When an O atom (in Cl3MoO; bonded to Mo, and to Cu of the surface) of reacted MoOCl4 (split into Cl3MoO (on Cu) and Cl (on Cu)) on bare Cu(111) (coverage 1.14 per nm²) is calculated with RPBE ΔSCF on r2SCAN+rVV10 geometries (remark: its lab check passed, but had no case like this; other products may be lower), the O 1s binding energy (referenced to the Fermi level, calibrated to one measured line) is 530.65 eV. When CH3N(C)CH2CH2N* → CH3NCH2CH2N* + C* on Al/Ni-terminated NiAl(110) is calculated with harmonic transition-state theory on optB88-vdW//rev-vdW-DF2 (remark: the same calculation in rev-vdW-DF2 missed its lab check on barriers), the 200 °C forward rate constant, log10(k/s⁻¹) is 1.9, the 300 °C forward rate constant, log10(k/s⁻¹) is 3.8, the 400 °C forward rate constant, log10(k/s⁻¹) is 5.1 and the log10 of the reverse rate coefficient in s⁻¹ per surface site at 300 °C, for unit coverages of the reacting species is 4.2. When dissociative electron capture by gaseous MoS3 to give MoS2⁻ and atomic sulfur is calculated with r2SCAN-D4//ωB97X-D3(BJ) (remark: not checked against measurements), the thermochemical threshold at 0 K is 1.83 eV. When P_O in IGZO (P2/m) (with an ordered cation distribution, O site with local environment 3 In + 1 Zn, mean neighbour distance 2.12 Å, net spin moment 0 μB when the charge is +7 and 1 μB when it is +6, in a metastable geometry when it is +6) is calculated with HSE06 (remark: it has rearranged away from the named sites; one charge is never the lowest (negative U); an unsure charge correction; such energies were too low in their lab check), the E_abs for electron photoemission to the conduction band from q = +6 (vertical) is 2.41 eV and the vertical optical emission energy, defect to valence band, charge +6 before capture is 0.61 eV.